Ni2GeSb (P-6m2, hexagonal); PBEsol; mean atomic volume 15.2 Å³/atom
ScTiP2 (R-3m), at 10 GPa; r²SCAN; mean atomic volume 15.8 Å³/atom
B2 RhAl, -2% equibiaxial strain in (110); PBEsol; mean atomic volume 12.8 Å³/atom
W2Al (I4/mcm, tetragonal); LDA; mean atomic volume 14.8 Å³/atom
Mo3Ru4Al (Cmmm, orthorhombic); PBEsol; mean atomic volume 14.0 Å³/atom
Sn3GeS8 (P1, triclinic); PBEsol; mean atomic volume 26.6 Å³/atom
Al2PSb (P-4m2, tetragonal), -2% equibiaxial strain in (110); optPBE-vdW; mean atomic volume 24.8 Å³/atom
Ga4NAs3 (Amm2, orthorhombic); r²SCAN; mean atomic volume 19.6 Å³/atom